{"formula": "Zn at a Cu site of the [001] Σ5 (310) symmetric tilt grain boundary in θ-CuAl₂", "case": "Γ = 1/0.91 atoms/nm²", "xc": "DFT-r2SCAN", "remark": "not checked against measurements", "energy change on moving the solute from a substitutional site in bulk CuAl₂ to the most stable segregation site [eV]": -0.02}
{"formula": "Mn substituting for Cu at the coincidence interface of Al-terminated θ-CuAl2(001) with Ti(0001)", "case": "one solute per 1.08 nm² of interface, lattice-matched at 3:15 surface cells with a 15° twist, mismatch strain of 0.1% and -3.6% taken up by Ti", "xc": "DFT-PBEsol", "remark": "not checked against measurements; an idealized interface, with no sites tried inside the Ti; the partner has distorted; the interface was relaxed in a higher electronic state", "energy change on moving the solute from a substitutional site in bulk CuAl₂ to the most stable segregation site [eV]": 0.02}
{"formula": "Cu substituting for Al at the coincidence interface of Al-terminated θ-CuAl2(001) with Ta-terminated WC-type TaN(0001)", "case": "substituting on the most open Al site, one antisite atom per 1.08 nm², matched at 3:15 surface cells, rotated by 15°, TaN strained by 0.1% and -3.7%", "xc": "DFT-r2SCAN", "remark": "not checked against measurements; an idealized interface, with no sites tried inside the TaN", "segregation energy from substitutional solution in the CuAl₂ bulk (negative when the solute is bound) [eV]": -0.12}